DFT results

BaPbSr2Hf2S8 (space group Amm2)
functional: DFT (LDA)
remark: doubtful: it includes the strain energy of another functional's geometry
formation energy referenced to the Cmmm phases of BaSrHfS$_{4}$ and PbSrHfS$_{4}$: -1.476 meV per atom